Calculated properties

GGA-PBEsol predicts that a single Mg atom adsorbed at an A-type, square-microfaceted step of Re(0001) (remark: the same calculation in r2SCAN+rVV10 missed its lab check on barriers) has an upper-terrace diffusion barrier (hopping) of 0.070 eV, a hop barrier for an adatom attached at the step's foot, moving along the step of 0.264 eV, a step-down diffusion barrier via the hopping mechanism, relative to the upper-edge site of 0.461 eV and a saddle-point energy for hopping down the step relative to the terrace-diffusion saddle point of 0.413 eV.
optB88-vdW//rev-vdW-DF2 predicts that CHCHCHCHCH* → CHCHCHCHC* + H* on Pt(111) (remark: the same calculation in rev-vdW-DF2 missed its lab check) has a transition-state energy relative to the adsorbed reactant of 0.64 eV.